Computed values

Crystal & Symmetry & Theory & Result \\
\hline
C13H9BrO & P-1 & r²SCAN+rVV10 & density of states effective mass for electrons 13 m_0; 300 K effective density of conduction-band states N$_{C}$ 1.1e+21 cm⁻³; spacing of the two lowest CBs 0.15 eV; valence-band hole effective mass 28 m_0; density-of-states mass m$_{d}$* for holes 14 m_0; N$_{v}$ at 300 K 1.3e+21 cm⁻³ \\
In$_{4}$SnSe$_{7}$ & Pc & r²SCAN+rVV10 & density of states effective mass for electrons 0.34 m_0; 300 K effective density of conduction-band states N$_{C}$ 5e+18 cm⁻³; spacing of the two lowest CBs 0.39 eV; valence-band hole effective mass 2.7 m_0; density-of-states mass m$_{d}$* for holes 3.4 m_0; N$_{v}$ at 300 K 1.6e+20 cm⁻³ \\
Sr3FeNb2O9 & P-1 & r²SCAN+U & density of states effective mass for electrons 1.3 m_0; 300 K effective density of conduction-band states N$_{C}$ 3.6e+19 cm⁻³; energy difference from the first conduction band to the next with the same spin 0.04 eV; valence-band hole effective mass 6.7 m_0; density-of-states mass m$_{d}$* for holes 14 m_0; N$_{v}$ at 300 K 1.3e+21 cm⁻³ \\
CsAgHfS$_{3}$ & P2$_{1}$/m & r²SCAN+rVV10 & density of states effective mass for electrons 1.3 m_0; 300 K effective density of conduction-band states N$_{C}$ 3.8e+19 cm⁻³; spacing of the two lowest CBs 0.26 eV; valence-band hole effective mass 1.0 m_0; density-of-states mass m$_{d}$* for holes 2.0 m_0; N$_{v}$ at 300 K 6.9e+19 cm⁻³ \\
YMnO$_{4}$ & I4$_{1}$/amd & r²SCAN+U & density of states effective mass for electrons 5.2 m_0; 300 K effective density of conduction-band states N$_{C}$ 2.9e+20 cm⁻³; energy difference from the first conduction band to the next with the same spin 0.55 eV; valence-band hole effective mass 4.8 m_0; density-of-states mass m$_{d}$* for holes 4.2 m_0; N$_{v}$ at 300 K 2.2e+20 cm⁻³ \\
Rb$_{2}$CuRhCl$_{6}$ & Fm$\bar{3}$m & r²SCAN & density of states effective mass for electrons 1.0 m_0; 300 K effective density of conduction-band states N$_{C}$ 2.7e+19 cm⁻³; spacing of the two lowest CBs 1.79 eV; valence-band hole effective mass 0.69 m_0; density-of-states mass m$_{d}$* for holes 6.9 m_0; N$_{v}$ at 300 K 4.6e+20 cm⁻³ \\
FrBrF$_{2}$ & R$\bar{3}$m & r²SCAN & density of states effective mass for electrons 1.2 m_0; 300 K effective density of conduction-band states N$_{C}$ 3.2e+19 cm⁻³; spacing of the two lowest CBs 2.62 eV; valence-band hole effective mass 8.7 m_0; density-of-states mass m$_{d}$* for holes 12 m_0; N$_{v}$ at 300 K 9.8e+20 cm⁻³ \\
CaLaMnNbO$_{6}$ & Pc & r²SCAN+U & density of states effective mass for electrons 4.1 m_0; 300 K effective density of conduction-band states N$_{C}$ 2.1e+20 cm⁻³; energy difference from the first conduction band to the next with the same spin 0.03 eV; valence-band hole effective mass 5.9 m_0; density-of-states mass m$_{d}$* for holes 11 m_0; N$_{v}$ at 300 K 8.6e+20 cm⁻³ \\
CsYCuBr$_{5}$ & C2/c & r²SCAN+rVV10 & density of states effective mass for electrons 0.84 m_0; 300 K effective density of conduction-band states N$_{C}$ 1.9e+19 cm⁻³; spacing of the two lowest CBs 0.33 eV; valence-band hole effective mass 5.6 m_0; density-of-states mass m$_{d}$* for holes 7.6 m_0; N$_{v}$ at 300 K 5.2e+20 cm⁻³ \\
K$_{2}$Pb$_{2}$Te$_{2}$S & C2/m & r²SCAN+rVV10 & density of states effective mass for electrons 0.77 m_0; 300 K effective density of conduction-band states N$_{C}$ 1.7e+19 cm⁻³; spacing of the two lowest CBs 0.37 eV; valence-band hole effective mass 0.46 m_0; density-of-states mass m$_{d}$* for holes 1.2 m_0; N$_{v}$ at 300 K 3.3e+19 cm⁻³ \\
TlC$_{3}$H$_{2}$Se & P$\bar{1}$ & r²SCAN & density of states effective mass for electrons 1.7 m_0; 300 K effective density of conduction-band states N$_{C}$ 5.5e+19 cm⁻³; spacing of the two lowest CBs 0.01 eV; valence-band hole effective mass 0.92 m_0; density-of-states mass m$_{d}$* for holes 2.1 m_0; N$_{v}$ at 300 K 7.5e+19 cm⁻³ \\
Tl$_{3}$USb$_{3}$S$_{8}$ & R$\bar{3}$m & r²SCAN+rVV10 & density of states effective mass for electrons 0.22 m_0; 300 K effective density of conduction-band states N$_{C}$ 2.6e+18 cm⁻³; energy difference from the first conduction band to the next with the same spin 0.35 eV; valence-band hole effective mass 19 m_0; density-of-states mass m$_{d}$* for holes 11 m_0; N$_{v}$ at 300 K 9e+20 cm⁻³ \\